First-principles data

Within LAK on r²SCAN geometries, an In atom (bonded to 5 O at 2.09 to 2.17 Å) in amorphous mixed oxide of indium, gallium and zinc in the atomic proportions 2:3:1 (non-defective cell, melt-quench realization 8) (remark: such values missed their lab check, which had only other elements; a learned potential made the glass) is found to have a quadrupole coupling C_Q of ¹¹⁵In of 120 MHz.
An In atom (bonded to 6 O; 3.29 Å from the defect) at an O vacancy (charge +2; the missing O was bonded to 3 In; nearest metals In at 1.8 Å, In at 2.4 Å, In at 2.5 Å, In at 3.2 Å and In at 3.3 Å) in amorphous In-Ga-Zn oxide (In:Ga:Zn = 10:1:1) was studied in LAK on r²SCAN geometries (remark: such values missed their lab check, which had only other elements; a learned potential made the glass; the sign means little, as η is near 1), where its quadrupole coupling C_Q of ¹¹⁵In equals 90 MHz.
Within r2SCAN meta-GGA, an In atom (bonded to 6 O; 3.00 Å from the defect) at interstitial H (charge -1; as a hydroxyl; nearest metals In at 2.5 Å, In at 2.6 Å, In at 2.7 Å, In at 2.9 Å and In at 3.0 Å) in am-In$_{2}$O$_{3}$ (remark: such values missed their lab check, which had only other elements; a learned potential made the glass; it may ionize in a larger cell; metals trap two of the electrons, and in HSE06 such forms are almost never as stable as charge +1) is found to have a quadrupole coupling C_Q of ¹¹⁵In of 193 MHz and a field-gradient asymmetry η of 0.74.
Within r2SCAN meta-GGA, an In atom (bonded to 5 O; 3.68 Å from the defect) at an O vacancy with one H 3.5 Å away (charge -1; as H on metal; the missing O was bonded to 3 In and 1 Ga; the metals nearest to the vacant site are In at 1.6 Å, In at 1.8 Å, In at 2.2 Å, Zn at 3.5 Å and Ga at 3.6 Å) in am-InGaZnO$_{4}$ (remark: such values missed their lab check, which had only other elements; a learned potential made the glass; metals trap two of the electrons, and in HSE06 such forms are almost never as stable as charge +1) is found to have a quadrupole coupling C_Q of ¹¹⁵In of -122 MHz and a field-gradient asymmetry η of 0.68.